First-principles data

Calculations on a Sn(Ga)-Fe(Ga) pair in GaN (ground-state configuration in each charge state) with HSE06 (remark: its two charges lie on unlike sites or axes; not checked against measurements) yield a transition level above the valence band top at a hydrostatic volume change of -1.5% (+1/0) of 2.260 eV, a transition level above the valence band top at a hydrostatic volume change of +1.5% (+1/0) of 2.205 eV, a transition level above the valence band top at -2% biaxial strain in the (001) plane (+1/0) of 2.239 eV, a transition level above the valence band top at +2% biaxial strain in the (001) plane (+1/0) of 2.074 eV, a transition level above the valence band top at -1% strain under uniaxial stress along [100] in the most favourable orientation (+1/0) of 2.192 eV and a transition level above the valence band top at +1% strain under uniaxial stress along [100] in the most favourable orientation (+1/0) of 2.186 eV.

With HSE06, we obtain for a S(N)-C(N) pair in AlN (ground-state configuration in each charge state) (remark: the pair may not be bound; not checked against measurements) a transition level above the valence band top at a hydrostatic volume change of -1.5% (+2/+1) of 0.467 eV, a transition level above the valence band top at a hydrostatic volume change of +1.5% (+2/+1) of 0.404 eV, a transition level above the valence band top at -2% biaxial strain in the (001) plane (+2/+1) of 0.531 eV, a transition level above the valence band top at +2% biaxial strain in the (001) plane (+2/+1) of 0.346 eV, a transition level above the valence band top at -1% strain under uniaxial stress along [100] in the most favourable orientation (+2/+1) of 0.458 eV and a transition level above the valence band top at +1% strain under uniaxial stress along [100] in the most favourable orientation (+2/+1) of 0.423 eV.

With HSE06, we obtain for a W(Hf)-La(Hf) pair in baddeleyite-type HfO₂ (ground-state configuration in each charge state) (remark: the supercell may bias an open shell's anisotropy; not checked against measurements) a transition level above the valence band top at a hydrostatic volume change of -1.5% (0/-1) of 3.801 eV, a transition level above the valence band top at a hydrostatic volume change of +1.5% (0/-1) of 3.682 eV, a transition level above the valence band top at +2% biaxial strain in the (001) plane (0/-1) of 3.631 eV, a transition level above the valence band top at -1% strain under uniaxial stress along [100] (0/-1) of 3.779 eV and a transition level above the valence band top at +1% strain under uniaxial stress along [100] (0/-1) of 3.677 eV.

Calculations on a N(C)-C(Si) pair in 4H-SiC (P6₃mc, hexagonal) (ground-state configuration in each charge state) with HSE06 (remark: not checked against measurements) yield a transition level above the valence band top at a hydrostatic volume change of -1.5% (+1/0) of 1.775 eV, a transition level above the valence band top at a hydrostatic volume change of +1.5% (+1/0) of 1.725 eV, a transition level above the valence band top at -2% biaxial strain in the (001) plane (+1/0) of 1.747 eV, a transition level above the valence band top at +2% biaxial strain in the (001) plane (+1/0) of 1.594 eV, a transition level above the valence band top at -1% strain under uniaxial stress along [100] in the most favourable orientation (+1/0) of 1.680 eV and a transition level above the valence band top at +1% strain under uniaxial stress along [100] in the most favourable orientation (+1/0) of 1.692 eV.

With HSE06, we obtain for a Sn(C)-Al(C) pair in C (Fd3̄m, cubic) (ground-state configuration in each charge state) (remark: the pair may not be bound) a transition level above the valence band top at a hydrostatic volume change of -1.5% (0/-1) of 3.613 eV, a transition level above the valence band top at a hydrostatic volume change of +1.5% (0/-1) of 3.533 eV, a transition level above the valence band top at -2% biaxial strain in the (001) plane in the most favourable orientation (0/-1) of 3.432 eV, a transition level above the valence band top at +2% biaxial strain in the (001) plane in the most favourable orientation (0/-1) of 3.176 eV, a transition level above the valence band top at -1% strain under uniaxial stress along [110] in the most favourable orientation (0/-1) of 3.539 eV and a transition level above the valence band top at +1% strain under uniaxial stress along [110] in the most favourable orientation (0/-1) of 3.420 eV.